Calculated properties

According to ωB97M-V//ωB97X-D3(BJ), gaseous BCl2(hmds) (name: (bis(trimethylsilyl)amino)dichloroborane) (remark: the ion is at best metastable) has a proportion of B 2p character in the extra electron's orbital in the optimised anion structure of 46 %, a proportion of Cl 3p character in the extra electron's orbital in the optimised anion structure of 17 %, a proportion of B 2s character in the extra electron's orbital in the optimised anion structure of 12 %, a proportion of Si 3p character in the extra electron's orbital in the optimised anion structure of 4 %, a fraction of the relaxed anion's excess-electron orbital outside the occupied free-atom shells of 10 % and an rms radius of the added electron's orbital at the anion equilibrium geometry of 1.9 Å.